Computed values

According to PBEsol, the lutetium yttrium oxide LuYO3 (No. 10) has a mean electronic relative permittivity of 4.564 and a long-wavelength refractive index (mean over directions) of 2.136.
According to r2SCAN, the lanthanum yttrium copper oxide La2YCuO6 (No. 10) has a mean electronic relative permittivity of 5.297 and a long-wavelength refractive index (mean over directions) of 2.302.
According to r2SCAN, GaAl4SbAs4 (No. 44) (at 6 GPa) (remark: doubtful) has a mean electronic relative permittivity of 8.950 and a long-wavelength refractive index (mean over directions) of 2.992.
According to PBEsol, Fr2Ga2As2O (No. 12) (remark: doubtful) has a mean electronic relative permittivity of 7.843 and a long-wavelength refractive index (mean over directions) of 2.800.
According to LDA, LiGeNO (No. 59) has a mean electronic relative permittivity of 5.146 and a long-wavelength refractive index (mean over directions) of 2.269.
According to PBEsol, the potassium lead oxide K2Pb2O3 (No. 199) has a mean electronic relative permittivity of 5.280, a long-wavelength refractive index (mean over directions) of 2.298 and a birefringence (extraordinary less ordinary index) of 0.000.
According to PBEsol, Fr3AtI2Br3Cl3 (No. 8) has a mean electronic relative permittivity of 3.829 and a long-wavelength refractive index (mean over directions) of 1.957.
At the r2SCAN+D3(BJ)-ATM level, Rb3TlCl4 (I4/mmm) shows a mean electronic relative permittivity of 2.683, a long-wavelength refractive index (mean over directions) of 1.638 and a birefringence (extraordinary less ordinary index) of -0.023.